Computed values

Br2 Hg1 (Cmc2_1); r²SCAN+D3(BJ); electron band mass: 0.40 m_0
S1 Se1 Ti1 (I2_12_12_1), ε = +2% along [010], all other strain components zero; r²SCAN; electron band mass: 1.21 m_0
Mg1 Te6 Zn5 (P3m1); GLLB-SC; electron band mass: 0.12 m_0
Ca2 Te3 Zn1 (Immm); mTASK; electron band mass: 0.85 m_0
F3 O3 Se1 Tl3 (R3m); AK13; electron band mass: 0.61 m_0
As2S3 (P-1), +2% biaxial strain in the (001) plane, other dimensions held; r²SCAN+D3(BJ) (remark: doubtful); electron band mass: 0.86 m_0
C6H4F4Br2P2 (P-1); r²SCAN+D3(BJ)-ATM; electron band mass: 2.70 m_0
Ba2 La1 Nb1 O6 (C2/m); HSE06; electron band mass: 0.74 m_0